{"compound": "RbFeF3", "space_group": "P-1", "method": "r²SCAN+U", "calculated band gap [eV]": 3.06}
{"compound": "Cu3Zn2In3S8", "space_group": "P-4", "method": "HSE06 hybrid DFT", "calculated band gap [eV]": 1.55}
{"compound": "La2Ir3Si", "space_group": "R-3m", "method": "DFT (PBE)", "calculated band gap [eV]": 0.00}
{"compound": "Rb3P2Br9", "space_group": "P-3m1", "method": "r²SCAN+rVV10", "calculated band gap [eV]": 1.60}
{"compound": "Rb2Li4Te3", "space_group": "I4/mmm", "method": "DD-r²SCANH with spin-orbit coupling", "calculated band gap [eV]": 3.85}
{"compound": "ordered PdI2.5Br0.5", "space_group": "P-1", "method": "HSE06 hybrid DFT", "calculated band gap [eV]": 0.28}
{"compound": "Na3AuO2", "space_group": "P42/mnm", "method": "DD-r²SCANH with spin-orbit coupling", "calculated band gap [eV]": 4.25}
{"compound": "Sm3Fe4ThO12", "space_group": "Pm", "method": "HSE06 hybrid DFT", "remark": "4f levels left out", "calculated band gap [eV]": 0.00}